First-principles data

Crystal; Case; Method; Remark; ⁷¹Ga quadrupolar coupling constant C_Q [MHz]
amorphous InGaZnO4 with a low mass density of 5.24 g cm⁻³; "Ga atom (bonded to 4 O; 3.57 Å from the defect) at an O vacancy holding one H (charge +1; as H on metal; the missing O was bonded to 1 Ga and 2 Zn; nearest metals Ga at 1.6 Å, Zn at 2.0 Å, Zn at 2.1 Å, Zn at 3.4 Å and Ga at 3.6 Å)"; LAK on r²SCAN geometries; "such values missed their lab check; a learned potential made the glass; the sign means little, as η is near 1"; 22.1